First-principles data

Crystal	System	Theory	Remark	Result
Al substituted for one Mo atom 4.6 Å beneath the Mo/Si-terminated tetragonal MoSi2(110) surface	-	RPBE on rescaled rev-vdW-DF2 geometries	the same calculation in rev-vdW-DF2 missed its lab check on pure metals	ΔE_sub (Al from Al(s), Mo to Mo(s)) 3.17 eV
one W atom filling a single Ru vacancy 4.2 Å beneath the Al/Ru-terminated (110) facet of RuAl	-	r2SCAN+rVV10 on rescaled rev-vdW-DF2 geometries	the same calculation in rev-vdW-DF2 missed its lab check on pure metals; the slab may have a lower magnetic state	ΔE_sub (W from W(s), Ru to Ru(s)) 1.32 eV
Ni/Si-terminated NiSi(111) with one Ni atom 0.5 Å below the surface replaced by Ir	axes chosen so that b < a < c	r2SCAN+rVV10 on rescaled rev-vdW-DF2 geometries	the same calculation in rev-vdW-DF2 missed its lab check on pure metals	formation energy of substitutional Ir on the Ni site, referenced to solid Ir and ferromagnetic solid Ni -0.30 eV; E_segr from a like site at 4.0 Å depth to this site (negative if exothermic) 0.13 eV
Pd on Ta's site in amorphous Ru50Ta50	mean over sites	r²SCAN	not checked against measurements; a learned potential made the glass; only 2 sites gave a value	E_sub (vs. bulk Pd and bulk Ta) 0.24 eV
Ta(110) with one top-layer Ta atom replaced by Mn	-	RPBE on rescaled rev-vdW-DF2 geometries	the same calculation in rev-vdW-DF2 missed its lab check on pure metals; a lower magnetic state may have been missed	E_sub (vs. free Mn atom and solid Ta) -3.16 eV
one Ru atom filling a single Sc vacancy 0.2 Å beneath the Al/Sc-terminated (111) facet of Al3Sc	-	r2SCAN+rVV10 on rescaled rev-vdW-DF2 geometries	the same calculation in rev-vdW-DF2 missed its lab check on pure metals	ΔE_sub (Ru from Ru(s), Sc to Sc(s)) 0.41 eV; E_segr from a like site at 4.9 Å depth to this site (negative if exothermic) -1.25 eV
single aluminum atom substituted into the ruthenium lattice 2.3 Å beneath the (10-11) face	-	BEEF-vdW on rescaled rev-vdW-DF2 geometries	the same calculation in rev-vdW-DF2 missed its lab check on pure metals	ΔE_sub (Al from Al(s), Ru to Ru(s)) -0.69 eV; E_segr from a like site at 4.4 Å depth to this site (negative if exothermic) 0.04 eV
one Ta-for-Si substitution 4.5 Å deep in CoSi2(111) with Si termination	-	RPBE on rescaled rev-vdW-DF2 geometries	the same calculation in rev-vdW-DF2 missed its lab check on pure metals; the thin clean slab is slightly more stable with its upper planes slid	ΔE_sub (Ta from Ta(s), Si to Si(s)) 0.52 eV; E_segr from a like site at 6.1 Å depth to this site (negative if exothermic) 0.03 eV
Ir(100) with one top-layer Ir atom replaced by Pt	-	RPBE on rescaled rev-vdW-DF2 geometries	the same calculation in rev-vdW-DF2 missed its lab check on pure metals; the real surface reconstructs, unlike this one	ΔE_sub (Pt from Pt(s), Ir to Ir(s)) -0.47 eV; E_segr from a like site at 3.8 Å depth to this site (negative if exothermic) -0.65 eV
single magnesium atom substituted into the molybdenum lattice 1.4 Å beneath the (100) face	-	rev-vdW-DF2	this method missed its lab check on pure metals	ΔE_sub (Mg from Mg(s), Mo to Mo(s)) 1.03 eV
Rh(111) with one top-layer Rh atom replaced by C	off-site relaxation of C	RPBE on rescaled rev-vdW-DF2 geometries	the same calculation in rev-vdW-DF2 missed its lab check on pure metals; metastable, as the impurity lies lower away from the site	ΔE for host + CH4(g) → host with C in place of one Rh + 2 H2(g) + Rh(s) 2.91 eV; E_segr from a like site at 4.3 Å depth to this site (negative if exothermic) -0.82 eV
S_Ti in Al3Ti(110) (Al-terminated, site depth 4.0 Å)	off-site relaxation of S	RPBE on rescaled rev-vdW-DF2 geometries	the same calculation in rev-vdW-DF2 missed its lab check on pure metals	S_Ti defect formation energy with chemical potentials from gas-phase H2S minus H2 for S and the elemental solid for Ti 1.90 eV
Ru in place of one Al atom in the top plane of the Al/Ni-terminated NiAl(110) surface	-	BEEF-vdW on rescaled rev-vdW-DF2 geometries	the same calculation in rev-vdW-DF2 missed its lab check on pure metals	ΔE_sub (Ru from Ru(s), Al to Al(s)) 2.14 eV; E_segr from a like site at 4.2 Å depth to this site (negative if exothermic) 0.15 eV
Si_Zr antisite 1.1 Å below the Si-terminated ZrSi2(021) surface	axes c < a < b	BEEF-vdW on rescaled rev-vdW-DF2 geometries	the same calculation in rev-vdW-DF2 missed its lab check on pure metals	ΔE_sub (Si from Si(s), Zr to Zr(s)) 3.37 eV
(112) slab of tetragonal WSi2 with one O atom substituted at the W site 5.1 Å below its Si-terminated surface	off-site relaxation of O	RPBE on rescaled rev-vdW-DF2 geometries	the same calculation in rev-vdW-DF2 missed its lab check on pure metals	O_W defect formation energy with chemical potentials from gas-phase H2O minus H2 for O and the elemental solid for W 3.61 eV
H in place of one Al atom 2.3 Å below the Al-terminated θ-CuAl2(001) surface	H sits at the side of the vacancy, whose formation is included	rev-vdW-DF2	this method missed its lab check on pure metals	substitution energy (H taken from gaseous ½ H2, Al returned to solid Al) 1.10 eV; E_segr from a like site at 4.7 Å depth to this site (negative if exothermic) -0.23 eV
Ru in place of one N atom 4.8 Å below the N-terminated ε-TaN(10-11) surface	off-site relaxation of Ru	rev-vdW-DF2	this method missed its lab check on pure metals	substitution energy (Ru taken from solid Ru, N returned to gaseous NH3 minus 3/2 H2) 6.95 eV
B in place of one Pt atom 2.3 Å below the Pt(111) surface	B relaxes off the site	RPBE on rescaled rev-vdW-DF2 geometries	the same calculation in rev-vdW-DF2 missed its lab check on pure metals	B-on-Pt defect formation energy E_f (chemical potentials: gas-phase BH3 − 3/2 H2 for B, elemental solid for Pt) -1.55 eV; E_segr from a like site at 4.6 Å depth to this site (negative if exothermic) -0.56 eV
single phosphorus atom substituted into the palladium lattice 1.9 Å beneath the (100) face	off-site relaxation of P	RPBE on rescaled rev-vdW-DF2 geometries	the same calculation in rev-vdW-DF2 missed its lab check on pure metals	P-on-Pd defect formation energy E_f (chemical potentials: gas-phase PH3 − 3/2 H2 for P, elemental solid for Pd) -1.25 eV; E_segr from a like site at 3.9 Å depth to this site (negative if exothermic) -0.47 eV
Si-terminated MnP-type RhSi(011) with Ni substituted for one Rh atom 3.3 Å below the surface	axes chosen so that b < a < c	RPBE on rescaled rev-vdW-DF2 geometries	the same calculation in rev-vdW-DF2 missed its lab check on pure metals	energy change on replacing one Rh with Ni (solid Rh and ferromagnetic solid Ni reservoirs) 0.63 eV
Co/Si-terminated CoSi(100) with one Co atom 0.9 Å below the surface replaced by C	off-site relaxation of C	RPBE on rescaled rev-vdW-DF2 geometries	the same calculation in rev-vdW-DF2 missed its lab check on pure metals; the clean slab may be magnetic	reaction energy for replacing one Co with C, consuming CH4(g) and forming 2 H2(g) and ferromagnetic Co(s) 4.30 eV
Cu(111) with one top-layer Cu atom replaced by Ti	-	RPBE on rescaled rev-vdW-DF2 geometries	the same calculation in rev-vdW-DF2 missed its lab check on pure metals	ΔE_sub (Ti from Ti(s), Cu to Cu(s)) 0.51 eV; E_segr from a like site at 4.1 Å depth to this site (negative if exothermic) 0.34 eV
Al on Ni's site in amorphous Ni50Zr50	mean over sites	PBEsol on r2SCAN geometries	not checked against measurements; a learned potential made the glass; only 2 sites gave a value	E_sub (vs. bulk Al and bulk Ni) 0.49 eV
one O solute atom at a substitutional site 4.0 Å under the FM Co(0001) surface	off-site relaxation of O	RPBE on rescaled rev-vdW-DF2 geometries	the same calculation in rev-vdW-DF2 missed its lab check on pure metals	formation energy of substitutional O from gaseous H2O, yielding H2 gas and ferromagnetic bulk Co 3.37 eV
P in place of one Ta atom 4.2 Å below the Si-terminated TaSi2(10-12) surface	P relaxes off the site	RPBE on rescaled rev-vdW-DF2 geometries	the same calculation in rev-vdW-DF2 missed its lab check on pure metals; metastable, as a structure with a displaced host atom lies lower	P-on-Ta defect formation energy E_f (chemical potentials: gas-phase PH3 − 3/2 H2 for P, elemental solid for Ta) 3.95 eV
Ir substituting for Ta in amorphous Ta50Si20N30	arithmetic mean over sites	PBEsol on r2SCAN geometries	not checked against measurements; a learned potential made the glass	E_sub (vs. bulk Ir and bulk Ta) 1.16 eV
Sn substituting for Ta in amorphous Ta4N5	arithmetic mean over sites	r²SCAN	not checked against measurements; a learned potential made the glass	E_sub (vs. bulk Sn and bulk Ta) 3.30 eV
C in place of one Si atom 5.0 Å below the Si/Ti-terminated TiSi(210) surface	axes b < c < a	r2SCAN+rVV10 on rescaled rev-vdW-DF2 geometries	the same calculation in rev-vdW-DF2 missed its lab check on pure metals	ΔE for host + CH4(g) → host with C in place of one Si + 2 H2(g) + Si(s) 3.15 eV
I in place of one Al atom 4.4 Å below the Al/Ir-terminated IrAl(110) surface	-	BEEF-vdW on rescaled rev-vdW-DF2 geometries	the same calculation in rev-vdW-DF2 missed its lab check on pure metals	formation energy of substitutional I on the Al site relative to HI(g) − 1/2 H2(g) and Al(s) 7.37 eV
one Pt atom filling a single Co vacancy 0.2 Å beneath the Al/Co-terminated (110) facet of CoAl	-	rev-vdW-DF2	this method missed its lab check on pure metals	formation energy of substitutional Pt on the Co site, referenced to solid Pt and ferromagnetic solid Co -1.59 eV; E_segr from a like site at 4.1 Å depth to this site (negative if exothermic) -1.04 eV
Al_Ni in NiSi2(111) (Si-terminated, site depth 3.8 Å)	-	RPBE on rescaled rev-vdW-DF2 geometries	the same calculation in rev-vdW-DF2 missed its lab check on pure metals; metastable, as a structure with a displaced host atom lies lower	formation energy of substitutional Al on the Ni site, referenced to solid Al and ferromagnetic solid Ni 2.76 eV
P in place of one Ti atom in the top plane of the Ti(0001) surface	-	RPBE on rescaled rev-vdW-DF2 geometries	the same calculation in rev-vdW-DF2 missed its lab check on pure metals; magnetic, but relaxed without spin	P-on-Ti defect formation energy E_f (chemical potentials: gas-phase PH3 − 3/2 H2 for P, elemental solid for Ti) -2.54 eV; E_segr from a like site at 4.5 Å depth to this site (negative if exothermic) -0.93 eV